DFT results

Cs2CoF5 (space group Cmmm); HSE06; calculated band-gap energy 4.1 eV
ternary skutterudite Ge$_3$Ir$_2$S$_3$ (space group R-3, #148); r²SCAN+rVV10; calculated band-gap energy 1.1 eV
GaInMgO$_4$ (space group Imma, #74); HSE06; calculated band-gap energy 3.5 eV
Co$_3$Fe$_{13}$ (space group P4/mmm, #123); r2SCAN; calculated band-gap energy 0.0 eV
pyrochlore scandium pyrogermanate; HSE06; calculated band-gap energy 5.6 eV
Ti$_8$Pb$_8$O$_{23}$ (space group Pm, #6); r²SCAN+U; calculated band-gap energy 0.2 eV
SnGa$_2$MgN$_4$ (space group Pmn2$_1$, #31); G0W0 with spin-orbit coupling; calculated band-gap energy 2.8 eV
In$_2$MgCu$_2$S$_5$ (space group Cm, #8); HSE06 with spin-orbit coupling; calculated band-gap energy 1.2 eV
holmium aluminate perovskite; r²SCAN+U (remark: 4f levels left out); calculated band-gap energy 6.5 eV
(C4H4N2)(C2I2) (space group P-1); HSE06; calculated band-gap energy 3.4 eV
Ba$_3$Si$_2$As$_4$ (space group C2/c, #15); DD-r²SCANH with spin-orbit coupling; calculated band-gap energy 1.5 eV
rutile GeO2 (space group P42/mnm); r2SCAN; calculated band-gap energy 2.5 eV [experiment: optical gap = 5.35 eV (rutile, direct-allowed transition)]
Ir$_3$Zr$_2$Si$_5$ (space group Ibam, #72); HSE06; calculated band-gap energy 0.0 eV
Li4ZnN2 (space group R-3m); r2SCAN; calculated band-gap energy 1.5 eV
BaGeN$_2$ (space group Cmce, #64); HSE06; calculated band-gap energy 3.4 eV
PaCaLiF$_8$ (space group I-4, #82); HSE06; calculated band-gap energy 6.5 eV
SiAsS (space group P-1, #2); HSE06; calculated band-gap energy 2.0 eV
BeLiKF$_4$ (space group P6$_3$, #173); HSE06; calculated band-gap energy 9.2 eV
Cu2S (space group P43212); HSE06; calculated band-gap energy 1.7 eV [experiment: Cu2S (chalcocite, P21/c): band gap = 1.2 eV (direct)]
HgCdSeS (space group R3m); HSE06; calculated band-gap energy 0.7 eV
Zn$_4$MgTe$_5$ (space group P3m1, #156); GW (G0W0 from HSE06); calculated band-gap energy 2.8 eV
K2NHS2O6 (space group C2/c); HSE06; calculated band-gap energy 7.2 eV
ThSrBa$_2$Te$_7$ (space group Imm2, #44); HSE06; calculated band-gap energy 0.7 eV
TiGeF6 (space group Fm-3m); r2SCAN; calculated band-gap energy 2.9 eV
In$_2$MnI$_8$ (space group C2/c, #15); r²SCAN+U+rVV10; calculated band-gap energy 2.2 eV
boron oxide-I; DD-RSH-CAM; calculated band-gap energy 11.4 eV [experiment: band gap = 9.0 eV (α, hexagonal)]
AlGaMgTe$_4$ (space group I-4, #82); HSE06; calculated band-gap energy 2.2 eV
MgVO3 (space group Cmcm); r²SCAN+U; calculated band-gap energy 2.5 eV
TaLiO$_2$ (space group R3m, #160); DD-RSH-CAM with spin-orbit coupling; calculated band-gap energy 2.8 eV
ZnCrO$_5$As (space group C2/c, #15); r²SCAN+U; calculated band-gap energy 2.1 eV
SnSr$_2$ (space group Pnma, #62); HSE06; calculated band-gap energy 0.6 eV
TiSn7O16 (space group Immm); HSE06; calculated band-gap energy 3.4 eV